formula	symmetry	case	functional	result
L11 PtAg	-	-	r²SCAN	mass density 15.67 g cm⁻³; ⟨d$_{NN}$⟩ 2.797 Å; lattice constant a 2.797 Å; ⟨d⟩ from the Ag site to its 12 NNs 2.832 Å
antiperovskite MgCCo3	Pm-3m	spins alternating (111) planes	GGA-PBE	mass density 6.616 g cm⁻³; ⟨d$_{NN}$⟩ 2.040 Å